Calculated properties

With optB88-vdW//rev-vdW-DF2, we obtain for RuOF4 adsorbed on Ru(0001) precovered with 13.8 Al per nm² (1.02 nm² cell) (remark: the same calculation in rev-vdW-DF2 missed its lab check on clean surfaces; an adsorbed state may be short-lived; it may split as it lands) a ΔE_ads (negative for stable adsorption) of -8.08 eV and a change in E_ads with respect to the pristine surface (positive = less strongly bound) of -3.40 eV. Calculations on the reaction Si3H8* → SiH3SiH2SiH2* + H* on Si-terminated tetragonal WSi2(112) precovered with 14.5 Si per nm² (1.24 nm² cell) with harmonic transition-state theory on rev-vdW-DF2 (remark: this method missed its lab check on clean surfaces' barriers; the surface itself rearranges; an adsorbed state may be short-lived; the barrier may be far too high, as the path may not begin at the reactant's lowest pose; the search may have missed a lower arrangement of the layer) yield a log₁₀(k_−1/s⁻¹), reverse step, per site with θ = 1 for each reacting adsorbate, T = 300 °C of -2.7. With harmonic transition-state theory on r2SCAN+rVV10//rev-vdW-DF2, we obtain for the reaction SiH₂I₂* → SiH₂I* + I* on Ni-terminated δ-Ni₂Si(100) (axes b < a < c) precovered with 5.7 Cl per nm² (1.05 nm² cell) (remark: the same calculation in rev-vdW-DF2 missed its lab check on clean surfaces' barriers; an adsorbed state may be short-lived; it may split as it lands) a log10 of the rate constant of the forward reaction in s⁻¹ at 200 °C of 10.2, a log10 of the rate constant of the forward reaction in s⁻¹ at 300 °C of 10.5 and a log10 of the rate constant of the forward reaction in s⁻¹ at 400 °C of 10.8. With DFT (PBEsol), we obtain for the band of the Si-O stretch of OH bonded to Hf and Si (one mode per cell) at the reacting site after the step O-Hf(OMe)3* → O-HfH(OMe)2* + H2C=O (earlier: Hf(OMe)4 monomer binds at O-H and loses OMe as MeOH) on α-cristobalite SiO2(101) with 4.9 single silanols per nm² (1.6 nm² cell) (remark: not checked against measurements; another conformer than in r2SCAN+rVV10; the product may have lower forms) an infrared band strength per cell for out-of-plane polarisation of 54 km/mol. With r2SCAN on HSE06 geometries, we obtain for Fe at the Ga position next to N at the O position in beta-gallium oxide in C2/m (charge +1, spin 5/2, on the Ga site with 6 O at a mean 2.00 Å and the O site with 3 Ga at a mean 1.87 Å, about Cs symmetry, nucleus: Ga with 4 O at 1.83 to 1.86 Å, 3.34 Å from the atom with the most spin, mean of 2 alike) (remark: the isotropic part lacks core polarization; in a test radical the isotropic part was over 25% off the all-electron value) a Fermi contact term for ⁶⁹Ga of 8.02 MHz and a b(⁶⁹Ga) (axial hf term, A∥ = a + 2b) of 0.85 MHz. Calculations on the etch step (*Si)2(*SiH)SiH + H(g) → (*Si)(*SiH)SiH2 + *Si• (H• breaking the Si-Si back bond; biaxially strained by -2%) on hydrogen-passivated Si(100)-2×1 surface with one hydrogen atom on each dimer atom (1.14 nm² cell) with HSE06-D3(BJ)//r2SCAN+rVV10 with a ωB97M-V cluster correction (remark: not checked against measurements) yield a ΔE (separated reactants → product) of -0.93 eV. Calculations on a free-standing 0.63 nm thick (11-20) film of Pd2Al3 in P-3m1 (3 atomic layers) with RPBE on rescaled r2SCAN geometries yield a g(E_F), electronic density of states per atom at the Fermi level of 0.452 states/(eV atom). With LAK on r2SCAN geometries, we obtain for a Zn atom (bonded to 4 O; 3.32 Å from the defect) at interstitial H (charge -1; as H on metal; nearest metals Zn at 1.7 Å, Zn at 1.7 Å, Ga at 2.9 Å, Zn at 3.2 Å and Zn at 3.2 Å) in amorphous Ga-Zn oxide (Ga:Zn = 1:5) (remark: such values missed their lab check; a learned potential made the glass; usually not the lowest form at this charge) a C_Q (e²qQ/h) of ⁶⁷Zn of 19.3 MHz.